Calculated properties

| Formula | Symmetry | Theory | CBM effective mass [m₀] |
|---|---|---|---|
| RbTeF5 | Pnma | r2SCAN | 1.50 |
| antifluorite K2ReBr6 | Fm-3m | r2SCAN+rVV10 | 1.40 |
| C2H6ClCuSe | P21/c | r2SCAN+rVV10 | 1.70 |
| C4S3Cl4 | P-1 | r2SCAN+rVV10 | 3.50 |
| Li4SnRuO6 | C2 | r2SCAN | 5.20 |
| PdCs2I3Br | Amm2 | r2SCAN+rVV10 | 0.78 |
| La2MnSbO7 | Imma | r2SCAN+U | 1.10 |
| Ba9Nb2(N3)N9 | P-1 | r2SCAN | 5.20 |
| Hg2MnCl6 | C2/m | r2SCAN+U+rVV10 | 0.43 |
| C14H16N2S | P-1 | r2SCAN+rVV10 | 4.40 |
| YbSr2SbBr3 | P4/mmm | r2SCAN+rVV10 | 0.43 |
| SrRa5O6 | C2/m | r2SCAN | 0.52 |
| Ga4AsP3 | P-43m | r2SCAN | 0.39 |
| InBa3Sb3 | Cmce | r2SCAN+rVV10 | 0.50 |
| PtBa6O5 | C2/m | r2SCAN | 0.97 |
| CuC5NH5Cl3 | P-1 | r2SCAN+rVV10 | 32.00 |